DFT results

According to PBE, rock-salt thallium bromide (001) (13.5 Å thick) has an ionization potential (IP) of 5.44 eV.
According to MACE-MPA-0 (machine-learned potential), Cd4MgTe5 [#44] has a cell volume per atom of 36.4 Å^3/atom.
According to PBE, Cl2CsO6Rb [#160] has a calculated E_g of 5.42 eV.
At the PBE level, Ba3H6N2Se12Sr [#174] shows a calculated largest energy gap near the Fermi level of 0.824 eV and a calculated E_gap (HOMO-LUMO) of 0.176 eV.